First-principles data

an isolated pair of neutral He and Fe atoms, lowest electronic state found, relative to the separate atoms; scalar-relativistic PBE0 (remark: not checked against measurements); energy relative to the separated atoms at R = 0.25 Å 754.0 eV; energy relative to the separated atoms at R = 0.3 Å 491.7 eV; energy relative to the separated atoms at R = 0.35 Å 331.1 eV; energy relative to the separated atoms at R = 0.4 Å 229.9 eV; energy relative to the separated atoms at R = 0.45 Å 164.3 eV; energy relative to the separated atoms at R = 0.5 Å 120.5 eV
AlHCl on Mo(110); rev-vdW-DF2 (remark: some starts fell apart, so it may be short-lived); net atoms-in-molecules (AIM) charge of the adsorbate -0.03 e; Δφ on adsorption at 1.12 nm² per adsorbate 0.48 eV; highest adsorbate normal-mode frequency (harmonic approximation) 1494 1/cm
the gas-phase dissociative electron attachment e⁻ + InMe2(SMe) → InMe(SMe)⁻ + CH3; r2SCAN-D4//ωB97X-D3(BJ) (remark: not checked against measurements); 0 K thermochemical limit for the reaction 0.62 eV
non-crystalline CaMgSi2O6, reaction Ca-O + H2O → Ca-OH + H-O of one molecule with one Ca-O bond, at one 2.36 Å bond picked as typical, with the attacked Ca bonded to 6 O, and the leaving O to 1 Si, 1 Mg and 1 Ca at angles of 104° and 129° to the bond, at the transition state; r2SCAN+rVV10 (remark: a learned potential made the glass; other bonds change too; the attacked bond doesn't fully break); imag. freq. (rest of host fixed) 82 1/cm; leaving-group distance d(Ca–O_lg) at the attacked Ca 2.61 Å; distance from the molecule-derived O to the attacked Ca site 2.32 Å; distance of the transferred hydrogen atom from the molecule's oxygen atom 2.06 Å; distance between the leaving O and the transferred H 1.01 Å
reaction Rh(EtCp)(cod)* + O* → Rh(cyclo[CH2CH2CHCHCH2CHCHCH])(EtCp)* + OH* on Rh(111), cod: 1,5-cyclooctadiene; harmonic transition-state theory on optB88-vdW//rev-vdW-DF2 (remark: the same calculation in rev-vdW-DF2 missed its lab check on barriers); base-10 logarithm of the per-site forward rate constant in s⁻¹ at 200 °C and unit coverages 0.0; base-10 logarithm of the per-site forward rate constant in s⁻¹ at 300 °C and unit coverages 2.2; base-10 logarithm of the per-site forward rate constant in s⁻¹ at 400 °C and unit coverages 3.7; log10 of the reverse rate coefficient in s⁻¹ per surface site at 300 °C, for unit coverages of the reacting species -9.6
free pair of neutral helium and lanthanum atoms, lowest electronic state found, relative to the separate atoms; scalar-relativistic r2SCAN (remark: not checked against measurements; r2SCAN's free La atom has a configuration that isn't the lowest in CCSD(T)); energy relative to the separated atoms at R = 3.25 Å 0.056 eV
the aqueous cleavage of the Si-O bond of Si(OSiH3)2(OH)-OSiH3 (a cluster model of SiO2) by water (helped by NH4⁺), 3 further explicit waters, etchant at 1 mol/L, associative path; B3LYP-D4/C-PCM (remark: this method missed its lab check); Gibbs free energy increase at 25 °C between the two points that define the ωB97M-V barrier 96.4 kJ mol⁻¹
dissociation of adsorbed HCHO into adsorbed HCO and H on Mo/N-terminated β-Mo2N(001); harmonic transition-state theory on r2SCAN+rVV10//rev-vdW-DF2 (remark: the same calculation in rev-vdW-DF2 missed its lab check on barriers); log₁₀ of the forward rate constant kf (s⁻¹) at 200 °C 9.6; log₁₀ of the forward rate constant kf (s⁻¹) at 300 °C 10.2; log₁₀ of the forward rate constant kf (s⁻¹) at 400 °C 10.7; log10 of the reverse rate coefficient in s⁻¹ per surface site at 300 °C, for unit coverages of the reacting species 8.2; log10 of the reaction probability per incident gas molecule at 300 °C 0.0